DFT results

PW91 predicts that ordered Hf₀.₂₅Zr₀.₇₅N (P3̄m1) (P3̄m1 chemical order, 25% hetero-pairs) has a density of states within about 0.4 eV of the Fermi level of 0.275 states/eV per atom.

LDA gives ordered Cd₀.₂₅Mg₀.₅Zn₀.₂₅S₀.₇₅Se₀.₂₅ (Cm) a hole mass (harmonic mean over directions) of 0.432 m_e.

GGA-PBEsol predicts that ordered SnS₀.₄Se₀.₄Te₀.₂ (R3̄m) (using the Ge₅S₂Se₂Te cell parameters) has a calculated band gap of 0.00 eV.

GLLB-SC predicts that ZnIn2Se4 (I-4) has a calculated smallest direct gap of 2.025 eV. In experiments on ZnIn2Se4 (I-4), the smallest direct gap is 1.82 eV (thiogallate, 300 K, optical).

GGA-PBEsol predicts that CuAlSi₂O₆ (C2/c) has a lattice constant a of 10.66 Å, a lattice constant b of 11.10 Å, a lattice constant c of 5.316 Å, a density of 2.928 g/cm³, a mean distance to the nearest neighbour of 1.655 Å and a β of the conventional cell of 119.0 °.

r²SCAN predicts that Cs6CuAgO2 (P-6m2) (-1.5% biaxial strain in the (0001) plane) has a lattice constant a of 7.921 Å, a lattice constant c of 7.200 Å, a density of 4.249 g/cm³, a mean distance to the nearest neighbour of 3.049 Å, a shortest distance from O to its first shell of neighbours of 2.821 Å and a longest distance from O to its first shell of neighbours of 2.821 Å.

HSE06@PBE predicts that InGaPAs (P3m1) (-2% uniaxial strain along [0001]) has a calculated smallest direct gap of 0.788 eV.

PBE0@PBE gives RbPbI2Br (P4/mmm) (at 1 GPa) a calculated smallest direct gap of 2.533 eV.

GGA-PBEsol gives Hf₂TiO₆ (I4/mmm) (under 12 GPa pressure) a calculated band gap of 1.51 eV.

HSE03 predicts that a sheet of ordered In₀.₅Ga₀.₅S₀.₅Se₀.₅ (uniaxial Δa/a_0 = +1%, with a the shortest lattice vector) (remark: doubtful) has an ionization potential of 6.39 eV.

LDA gives Mg2SnSiN4 (Ama2) a formation energy of -0.95 eV per atom.

r²SCAN predicts that YScAlN3 (Pm) has a lattice constant a of 5.621 Å, a lattice constant b of 3.167 Å, a lattice constant c of 7.846 Å, a density of 4.827 g/cm³, a mean distance to the nearest neighbour of 2.142 Å and a β of the conventional cell of 91.97 °.